- reaction Mo((CH3)3CN)2Cl2* → Mo((CH3)3CN)2Cl* + Cl* on Mo(110) precovered with 2.3 (CH3)3CN per nm², cell cross-section 1.75 nm^2: harmonic transition-state theory on optB88-vdW//rev-vdW-DF2 (remark: the same calculation in rev-vdW-DF2 missed its lab check on clean surfaces' barriers; the saddle has no imaginary mode on a rigid slab; may be too fast, as any rise to the separated fragments isn't counted) log10 of the reactive sticking probability at 300 °C, assuming no blocking by the layer 0.0
- the reaction Ir(EtCp)(CO)2* → Ir(cyclo[C(CHCH3)CHCHCHCH])(CO)2* + H* on Ir(111) precovered with 5.6 NH per nm², 1.61 nm² cell: harmonic transition-state theory on RPBE//rev-vdW-DF2 (remark: the layer has a lower arrangement that the search missed; the layer rearranges into a higher form than its reference, and a lower one may exist; the search may have missed a lower arrangement of the layer; may be too fast, as any rise to the separated fragments isn't counted) log10 of the reactive sticking probability at 300 °C, assuming no blocking by the layer -14.2
- splitting of surface-bound CH3CH(CH3)OH into surface-bound CH3CH(CH3)O and one hydrogen adatom on rhodium (111) precovered with methylcyclopentadienyl at an areal density of 1.9 nm⁻², cell cross-section 1.57 nm^2: harmonic transition-state theory on r2SCAN+rVV10//rev-vdW-DF2 (remark: the same calculation in rev-vdW-DF2 missed its lab check on clean surfaces' barriers; any barrier to entering the layer is left out; the slab's lower magnetic state isn't used; may be too fast, as any rise to the separated fragments isn't counted) log10 of the reactive sticking probability at 300 °C, assuming no blocking by the layer -0.8
- the reaction HCOOH* → CHOH* + O* on Ru(0001) precovered with 2.5 acac per nm², 1.59 nm² cell, acac: acetylacetonate: harmonic transition-state theory on rev-vdW-DF2 (remark: this method missed its lab check on clean surfaces' barriers; any barrier to entering the layer is left out) log10 of the reactive sticking probability at 300 °C, assuming no blocking by the layer -5.8
- Co(CO)3(NO)* ⟶ Co(CO)3* + NO* on Co/Si-terminated CoSi(100) with a N(CH3)2 areal density of 2.6 per nm², cell cross-section 1.17 nm^2: harmonic transition-state theory on rev-vdW-DF2 (remark: this method missed its lab check on clean surfaces' barriers; the layer rearranges into a higher form than its reference, and a lower one may exist; no saddle, as the path falls straight to the products; may be too fast, as any rise to the separated fragments isn't counted) log10 of the reactive sticking probability at 300 °C, assuming no blocking by the layer 0.0